Simulation summary

| Compound | Symmetry | System | Theory | Remark | Result |
|---|---|---|---|---|---|
| triclinic FeSnF<sub>6</sub> | P-1 | evaluated at temperature T = 300 K | r2SCAN+U | - | phonon frequency below which 50% of the heat is carried 58 1/cm; phonon frequency below which 90% of the heat is carried 210 1/cm |
| rhombohedral Sc<sub>2</sub>Se<sub>3</sub> (scandium(III) selenide) | R-3 | evaluated at temperature T = 600 K | r2SCAN | - | intragranular κ<sub>lat</sub> along the a axis (grain size 100 nm) 1.9 W/mK; intragranular κ<sub>lat</sub> along the b axis (grain size 100 nm) 1.9 W/mK; lattice thermal conductivity along the c axis within a single 100 nm grain 1.3 W/mK |
| orthorhombic Er<sub>2</sub>SiO<sub>4</sub>Se | Pbcm | - | r2SCAN | - | average vibrational frequency of the erbium atoms 122 1/cm; average vibrational frequency of the silicon atoms 591 1/cm; average vibrational frequency of the oxygen atoms 495 1/cm; average vibrational frequency of the selenium atoms 144 1/cm |
| cubic Cs<sub>2</sub>NaSmCl<sub>6</sub> | Fm-3m | electron transport | r2SCAN+SOC | - | Seebeck coefficient at 900 K and a carrier concentration of 1e+18 cm⁻³ -779 uV/K; Seebeck coefficient at 900 K and a carrier concentration of 1e+19 cm⁻³ -581 uV/K; Seebeck coefficient at 900 K and a carrier concentration of 1e+20 cm⁻³ -383 uV/K; Seebeck coefficient at 900 K and a carrier concentration of 1e+21 cm⁻³ -190 uV/K |
| Zr4GaC3 | P63/mmc | - | r2SCAN | without LO-TO splitting | highest-frequency Γ mode without LO–TO splitting 626 1/cm |
| monoclinic CrMo<sub>2</sub>Se<sub>4</sub>S<sub>2</sub> | Pc | - | r2SCAN+rVV10 | - | average on-site harmonic force constant for chromium 217 N/m; average on-site harmonic force constant for molybdenum 363 N/m; average on-site harmonic force constant for selenium 195 N/m; average on-site harmonic force constant for sulfur 137 N/m |
| Hg3BeSe4 | I-42m | electrons | r2SCAN+SOC | The undoped crystal's own electrons and holes change the coefficient by 10 μV/K or more up to 10¹⁸ per cm³ at 600 K and up to 10¹⁸ at 900 K, and the second set's often at heavier doping and lower temperature too. Those values hang on the gap, and on giving electrons and holes the same relaxation time. r2SCAN usually makes a gap too narrow. HSE06 gives these bands a gap of 0.71 eV | maximum PF/τ at 900 K with a Seebeck coefficient of at least 100 μV/K in magnitude 4.2 ×10¹⁰ W/(m K² s) |
| rhombohedral TlLuTe<sub>2</sub> | R-3m | - | HSE06+SOC | - | intrinsic σ/τ along the a axis at 600 K 0.0034 ×10¹⁸ per Ω m s; intrinsic σ/τ along the a axis at 900 K 0.075 ×10¹⁸ per Ω m s; undoped conductivity σ along lattice vector c divided by scattering time τ at 600 K 0.0038 ×10¹⁸ per Ω m s; undoped conductivity σ along lattice vector c divided by scattering time τ at 900 K 0.084 ×10¹⁸ per Ω m s |